Computed values

formula & system & theory & remark & binding energy to the surface (negative if bound) [eV] \\
\hline
XeF$_2$ precursor or reactant on a dried a-SiO$_2$ film surface with strained, exposed Si and 1.4 free OH/nm² & coverage 0.69 × 10¹⁴ cm⁻², molecular state & RPBE-D3//r²SCAN+rVV10 & the same calculation in r2SCAN+rVV10 missed its lab check; one small patch, and a learned potential made the glass; the surface is metastable, as it has a lower form; at best metastable, as a reacted form is lower in r2SCAN+rVV10 & -0.62 \\